With LAK ΔSCF on r²SCAN geometries, we obtain for an O atom (neighbours Ga at 1.84 Å (which has 4 O), Ga at 1.84 Å (4 O), Ga at 1.96 Å (5 O); 2.37 Å from the defect) at an O vacancy (charge +2; the missing O was bonded to 3 Ga; nearest metals Ga at 2.1 Å, Ga at 2.3 Å, Ga at 2.7 Å, Ga at 2.7 Å and Ga at 3.8 Å) in In-Ga-O in the amorphous phase (In:Ga at. ratio 1:5) (remark: not checked against measurements; a learned potential made the glass; without the cell's charged background, about 0.2 eV higher per unit of positive charge) an O 1s XPS binding energy shift vs. the mean over O atoms in the defect-free film of 0.58 eV.
With DFT-r2SCAN, we obtain for an O atom (bonded to 1 In and 2 Ga; 2.94 Å from the defect) at an O vacancy holding one H (charge -1; as H on metal; the missing O was bonded to 1 In and 2 Ga; nearest metals Ga at 1.7 Å, In at 2.0 Å, Ga at 3.0 Å, Ga at 3.5 Å and Ga at 3.5 Å) in In-Ga-O in the amorphous phase (In:Ga at. ratio 1:1) (remark: such values missed their lab check; a learned potential made the glass; it may ionize in a larger cell; metals trap two of the electrons, and in HSE06 such forms are almost never as stable as charge +1; includes a lasting rearrangement of the glass) a ¹⁷O C_Q of -2.26 MHz and an asymmetry ηQ of the quadrupole coupling tensor of 0.70.
Calculations on the first intermediate in the aqueous cleavage of the Si-O bond of Si(OSiH3)(OH)2-OSiH3 (a cluster model of SiO2) by acid hydrolysis with H3O⁺ (6 further explicit waters, etchant at 1 mol/L, associative path; at this point: adduct) with B3LYP-D4/C-PCM yield a Si(central)–O(leaving) bond length of 1.728 Å.
With r²SCAN+rVV10 on rescaled rev-vdW-DF2 geometries, we obtain for a layer of atomic O on the Si/Ti-terminated C54-TiSi2(131) surface (axes a < b < c, 5.4 O atoms/nm²) (remark: the same calculation in rev-vdW-DF2 missed its lab check on pure metals) an average adsorption energy per O atom relative to H2O(g) − H2(g), negative if exothermic of -1.78 eV.
With r²SCAN+rVV10, we obtain for the etch step (*O)SiF3 + HF(g) + H2O(g) → *OH + H2O(g) + SiF4(g) (HF breaking the last Si-O back bond, with H2O as the proton's relay; once the site has reacted with 2 HF) on amorphous SiO2 with 1.4 free OH per nm² (at the Si that starts bonded to F at 1.56, F at 1.57, F at 1.58 and O at 1.59 Å, whose 1.59 Å bond breaks, 1.45 nm² cell) (remark: not checked against measurements; one patch of a glass that a learned potential made; one site of one small amorphous model; the surface is metastable, as it has a lower form) a coadsorption energy E_coads of both reactant molecules (negative = bound) of -2.14 eV.
With r²SCAN+rVV10, we obtain for a surface Al atom (bonded to F and 3 N; 1.7 Å below the adsorbate-free surface's top heavy atom) beside intact adsorbed BCl3 on F/AlN(0001) at θ = 0.75 F per surface Al (coverage = 1.00/nm2) (remark: the slab has an unscreened polarization field; a bond of the surface opens) a bonded Al–F distance of 1.65 Å, a length of the shortest aluminum–nitrogen bond of 1.90 Å and a longest Al–N bond of 1.92 Å.
Calculations on a surface Hf atom (bonded to 6 O, and to N of the adsorbate; 0.9 Å below the adsorbate-free surface's top heavy atom; one of 3 alike) beside the adsorbed product of the step Zr(NMe2)4 → Zr(NMe2)3* + NMe2* on bare (-111) surface of monoclinic HfO2 (coverage = 0.76/nm2) with r²SCAN ΔSCF on r²SCAN+rVV10 geometries (remark: its lab check passed, but had no case like this; the product may have lower forms; less sure for a transition metal in a compound) yield a ΔBE(Hf 4f7/2) vs. the substrate peak of -0.03 eV, an initial-state term of ΔEB(Hf 4f7/2) relative to the substrate line of 0.00 eV and a final-state term of ΔEB(Hf 4f7/2) relative to the substrate peak of -0.03 eV.
Calculations on Ru on Si's site in 3C-SiC (F-43m) (3C polytype, charge +1, spin 1/2, about D2d symmetry, nucleus: C with 4 Si at 1.88 to 1.89 Å, 4.75 Å from the atom with the most spin, mean of 4 alike) with DFT-HSE06 yield an A_iso(¹³C) of 3.33 MHz, a b(¹³C) (where A∥ = a + 2b) of 0.80 MHz, a spin-up minus spin-down electron count in the atom's Voronoi cell of 0.007 electrons, a s-projected spin magnetization within the atom's PAW sphere of 0.001 electrons and a PAW-sphere p spin population of the atom of 0.004 electrons.
With rev-vdW-DF2 on r²SCAN+rVV10 geometries, we obtain for the reaction B-N + H2S → B-SH + H-N of one molecule with one B-N bond in non-crystalline sp² BN (for one representative 1.46 Å B–N bond, attacked B coordinated by 3 N, leaving N by 3 B, at 121° and 129° to the breaking bond) (remark: not checked against measurements; the glass is a bond-switching model) a relative energy ΔE of the reactant complex (free gas + empty glass = 0) of -0.52 eV.
Calculations on an Al-on-Zn substitution paired with a Li-on-Zn substitution in InGaZnO4 (IGZO) (No. 10) (Ga and Zn ordered in rows, charge +1, spin 1/2, about C1 symmetry, nucleus: Al with 5 O at 1.80 to 2.09 Å, part of the defect, 4.14 Å from the atom with the most spin) with DD-PBE0 on HSE06 geometries yield an aluminum-27 nuclear quadrupole coupling eQV_zz/h of 4.38 MHz and a spin-up minus spin-down electron count in the atom's Voronoi cell of 0.000 electrons.
With G0W0@ωB97X-D3(BJ)//ωB97X-D3(BJ), we obtain for gaseous Fe(OAc)2 (name: bis(acetato)iron) (remark: not checked against measurements) an ionisation energy of occupied level 13, counted from the highest, degenerate levels grouped of 13.4 eV, an ionisation energy of occupied level 14, counted from the highest, degenerate levels grouped of 14.0 eV, an ionisation energy of occupied level 15, counted from the highest, degenerate levels grouped of 14.3 eV, an ionisation energy of occupied level 16, counted from the highest, degenerate levels grouped of 14.6 eV, an ionisation energy of occupied level 17, counted from the highest, degenerate levels grouped of 14.7 eV and an ionisation energy of occupied level 18, counted from the highest, degenerate levels grouped of 16.2 eV.
With ωB97M-V//ωB97X-D3(BJ), we obtain for the gas-phase protolysis WCl5F + HF → WCl4F2 + HCl (remark: this method missed its lab check on transition metals' reaction enthalpies) a ΔHr(T = 298 K) of -40.2 kJ/mol, a reaction Gibbs free energy (T = 100 °C, p = 1 bar) of -39.1 kJ/mol, a reaction Gibbs free energy (T = 200 °C, p = 1 bar) of -38.9 kJ/mol, a reaction Gibbs free energy (T = 300 °C, p = 1 bar) of -38.7 kJ/mol and a reaction Gibbs free energy (T = 400 °C, p = 1 bar) of -38.4 kJ/mol.